Simulation summary

We ran optB88-vdW//rev-vdW-DF2 on the reaction MoO2* → MoO* + O* on Si-terminated hexagonal MoSi2(10-11) (remark: the same calculation in rev-vdW-DF2 missed its lab check) and found that its activation barrier from the adsorbed reactant is 0.88 eV. We ran rev-vdW-DF2 on the reaction Ru(Me-amd)(CO)2* → Ru(Me-amd)(CO)* + CO* on Ru(0001) (Me-amd: N,N'-dimethylacetamidinate) (remark: this method missed its lab check) and found that its activation barrier from the adsorbed reactant is 0.51 eV. We ran optB88-vdW//rev-vdW-DF2 on the loss of one H atom from adsorbed CH3NCH2 to the Cu(111) surface, leaving CH2NCH2* and H* (remark: the same calculation in rev-vdW-DF2 missed its lab check) and found that its activation barrier from the adsorbed reactant is 1.25 eV and its energy of the transition state relative to the gas-phase reactant is 0.42 eV. We ran r2SCAN+rVV10//rev-vdW-DF2 on the decomposition of CH3OH* to CH2OH* + H* on the (110) surface of molybdenum precovered with ethylbenzene at 1.7 molecules per square nanometer (1.75 nm² cell, PhEt: ethylbenzene) (remark: the same calculation in rev-vdW-DF2 missed its lab check on clean surfaces' barriers; the search may have missed a lower arrangement of the layer) and found that its activation barrier from the adsorbed reactant is 0.63 eV and its reverse activation barrier from the separately adsorbed products is 1.39 eV.